Simulation summary

compound & case & functional & remark & isotropic component of the ¹⁷⁷Hf hyperfine tensor [MHz] & b(¹⁷⁷Hf) in A∥ = a + 2b [MHz] \\
\hline
monoclinic hafnium(IV) oxide & O-site F complexed with a vacancy on the O sublattice, charge 0, spin 1/2, on the O site with 4 Hf at a mean 2.20 Å and the O site with 3 Hf at a mean 2.08 Å, about C1 symmetry, nucleus: Hf with 7 O at 2.04 to 2.26 Å, 5.75 Å from the atom with the most spin & PBEsol on HSE06 geometries & hardly checked against measurements for such a metal; the orbital term is left out, and may be large; the isotropic part lacks core polarization & 20.3 & -0.54 \\